Simulation summary

When KTl3V2Cl9 (space group No. 12) is calculated with r2SCAN+U+rVV10 shifted to the HSE06 gap, the refractive index at long wavelengths is 2.95, the electronic permittivity is 8.69, the refractive index at 589 nm is 2.01, the birefringence at long wavelengths is 2.279, the birefringence at 589 nm is 0.147 and the onset of direct absorption at 1 per μm is 0.38 eV.

We ran r²SCAN on Cs2Li2TiO4 (space group No. 2) and found that its electron density of states mass is 0.70 m_e, its effective density of conduction states at 300 K is 1.5e+19 per cm³, its distance to the next conduction band is 0.46 eV, its hole mass is 6.5 m_e, its hole density of states mass is 9.2 m_e and its effective density of valence states at 300 K is 7e+20 per cm³.

We ran r²SCAN on NaLuS2 (space group No. 166) and found that its bulk over shear modulus is 1.43, its longitudinal sound speed is 4.48 km/s, its transverse sound speed is 2.69 km/s, its mean sound speed is 2.98 km/s, its Debye temperature is 319 K and its minimum lattice thermal conductivity is 0.71 W/(m K).

We ran r²SCAN on LaCuMnSe3 (space group No. 11) and found that its volume is 23 Å³ per atom.